We ran r2SCAN+U+rVV10 shifted to the HSE06 gap on RbCrVI<sub>6</sub> (rubidium chromium vanadium iodide) (P312) and found that its refractive index at 589 nm (across c) is 1.93 and its refractive index at 589 nm (along c) is 2.10.
When MgNpBr<sub>6</sub> (magnesium neptunium bromide) (C2/m) is calculated with r2SCAN+rVV10 shifted to the HSE06 gap, the refractive index at 589 nm (along b) is 1.96, the refractive index at 589 nm (at 52° from c) is 2.03 and the refractive index at 589 nm (at 34° from a) is 2.06.
We ran r2SCAN+U+rVV10 shifted to the HSE06 gap on C<sub>2</sub>H<sub>6</sub>KO<sub>10</sub>P<sub>2</sub>V<sub>2</sub> (P-1) and found that its refractive index at 589 nm (at 49° from b) is 1.70, its refractive index at 589 nm (at 17° from c) is 1.72 and its refractive index at 589 nm (at 44° from a) is 1.86.
We ran r2SCAN+U shifted to the HSE06 gap on KFe<sub>3</sub>F<sub>9</sub> (potassium iron fluoride) (Amm2) and found that its refractive index at 589 nm (along a) is 1.54, its refractive index at 589 nm (along b) is 1.67 and its refractive index at 589 nm (along c) is 1.58.
When MgZnPo<sub>2</sub> (I-42d) is calculated with r2SCAN shifted to the HSE06 gap + spin-orbit coupling, the refractive index at 589 nm (across c) is 3.44 and the refractive index at 589 nm (along c) is 3.45.
When K2MgPt2O6 (C2/m) is calculated with r2SCAN shifted to the HSE06 gap, the refractive index at 589 nm (perpendicular to the ab plane) is 1.96, the refractive index at 589 nm (along a) is 2.24 and the refractive index at 589 nm (along b) is 2.25.
We ran r2SCAN+rVV10 shifted to the HSE06 gap on BeSb<sub>2</sub>F<sub>12</sub> (P1) and found that its refractive index at 589 nm (at 7° from c) is 1.47, its refractive index at 589 nm (at 27° from a) is 1.48 and its refractive index at 589 nm (at 41° from b) is 1.48.
We ran r2SCAN+rVV10 shifted to the HSE06 gap on LaGeSe<sub>3</sub> (P2<sub>1</sub>/c) and found that its refractive index at 589 nm (at 20° from a) is 2.98, its refractive index at 589 nm (along b) is 3.03 and its refractive index at 589 nm (at 54° from c) is 3.06.
We ran r2SCAN+rVV10 shifted to the HSE06 gap on BaSeS<sub>2</sub> (P-42<sub>1</sub>m) and found that its refractive index at 589 nm (across c) is 2.76 and its refractive index at 589 nm (along c) is 2.64.
When SeS2 (C2) is calculated with r2SCAN+rVV10 shifted to the HSE06 gap, the refractive index at 589 nm (along a) is 2.40, the refractive index at 589 nm (along b) is 2.66 and the refractive index at 589 nm (perpendicular to the ab plane) is 3.27.
We ran r2SCAN+rVV10 shifted to the HSE06 gap on Rb2KPdO2 (Pnnm) and found that its refractive index at 589 nm (along a) is 1.78, its refractive index at 589 nm (along b) is 1.99 and its refractive index at 589 nm (along c) is 1.82.
When PrNdO<sub>2</sub>Cl<sub>2</sub> (P4mm) is calculated with r2SCAN shifted to the HSE06 gap, the refractive index at 589 nm (across c) is 2.03 and the refractive index at 589 nm (along c) is 1.99.
When C10H8I3N2Sb (P-1) is calculated with r2SCAN+rVV10 shifted to the HSE06 gap, the refractive index at 589 nm (at 37° from b) is 2.16, the refractive index at 589 nm (at 24° from c) is 2.32 and the refractive index at 589 nm (at 32° from a) is 2.48.
We ran r2SCAN shifted to the HSE06 gap on Ce<sub>2</sub>Te<sub>7</sub>O<sub>17</sub>Cl<sub>2</sub> (P2/c) and found that its refractive index at 589 nm (nearly perpendicular to the bc plane) is 2.16, its refractive index at 589 nm (along b) is 2.21 and its refractive index at 589 nm (at 3° from c) is 2.23.
When C<sub>6</sub>H<sub>7</sub>ClO<sub>4</sub>S (P2<sub>1</sub>2<sub>1</sub>2<sub>1</sub>) is calculated with r2SCAN+rVV10 shifted to the HSE06 gap, the refractive index at 589 nm (along a) is 1.62, the refractive index at 589 nm (along b) is 1.67 and the refractive index at 589 nm (along c) is 1.75.
We ran r2SCAN+rVV10 shifted to the HSE06 gap on CsVOCl4 (C2) and found that its refractive index at 589 nm (along b) is 1.86, its refractive index at 589 nm (at 41° from c) is 2.07 and its refractive index at 589 nm (at 21° from a) is 2.17.
When NaPu2Br6 (R3) is calculated with r2SCAN+rVV10 shifted to the HSE06 gap, the refractive index at 589 nm (across c) is 1.97 and the refractive index at 589 nm (along c) is 1.63.
When Ca2GeP2 (Cmc21) is calculated with r2SCAN shifted to the HSE06 gap, the refractive index at 589 nm (along a) is 4.20, the refractive index at 589 nm (along b) is 4.06 and the refractive index at 589 nm (along c) is 3.94.
We ran r2SCAN shifted to the HSE06 gap on Zn<sub>3</sub>CrN<sub>4</sub> (zinc chromium nitride) (Pmn2<sub>1</sub>) and found that its refractive index at 589 nm (along a) is 3.25, its refractive index at 589 nm (along b) is 3.27 and its refractive index at 589 nm (along c) is 3.39.
We ran r2SCAN+rVV10 shifted to the HSE06 gap on C<sub>16</sub>H<sub>16</sub>NO<sub>2</sub>Ru (P-1) and found that its refractive index at 589 nm (at 52° from a) is 1.84, its refractive index at 589 nm (at 21° from b) is 1.92 and its refractive index at 589 nm (at 17° from c) is 2.02.
We ran r2SCAN shifted to the HSE06 gap on HoPaN<sub>2</sub>Se (I4mm) and found that its refractive index at 589 nm (across c) is 3.29 and its refractive index at 589 nm (along c) is 2.92.
We ran r2SCAN shifted to the HSE06 gap + spin-orbit coupling on HfTe5 (Cm) and found that its refractive index at 589 nm (along a) is 3.80, its refractive index at 589 nm (along b) is 3.42 and its refractive index at 589 nm (perpendicular to the ab plane) is 3.65.
We ran r2SCAN shifted to the HSE06 gap on Ca2AlOsO6 (P21/c) and found that its refractive index at 589 nm (at 10° from a) is 2.34, its refractive index at 589 nm (along b) is 2.35 and its refractive index at 589 nm (at 45° from c) is 2.46.
When sarcopside-type Co<sub>3</sub>(PO<sub>4</sub>)<sub>2</sub> is calculated with r2SCAN+U shifted to the HSE06 gap, the refractive index at 589 nm (at 41° from a) is 1.73, the refractive index at 589 nm (at 40° from c) is 1.78 and the refractive index at 589 nm (along b) is 1.78.